Calculated properties

ZrGeSi [No. 15], [001] axis strained by -3.6%, remaining dimensions unchanged
functional: DFT-PBEsol
average nearest-neighbor distance ⟨d$_{NN}$⟩: 2.623 Å
distance from germanium to the closest atom in its first coordination shell: 2.599 Å
d$_{max}$ from Ge to its first coordination shell: 3.440 Å